First-principles data

Formula & Space group & Case & Functional & Mean NN distance [angstrom] & Average distance from the Te site to its first coordination shell [angstrom] \\
\hline
La2TiN2Te2 & I4/mmm & on the lattice of La2TiN2Se2 & r2SCAN & 2.443 & 2.826 \\